At the DFT (LDA) level, Ga$_3$Al$_3$As$_2$PSb$_3$ (P31m, trigonal) (ordering with P31m symmetry, 33% of pairs unlike) (remark: doubtful: it includes the strain energy of another functional's geometry) shows an energy relative to the P31m order with 67% unlike pairs of 1.911 meV/atom.